Simulation summary

* SnTe (tin telluride) (R$\bar{3}$m), lattice fixed to that of GeTe: PBEsol (remark: doubtful) DOS within ~0.2 eV of E$_F$ 0.121 states/eV per atom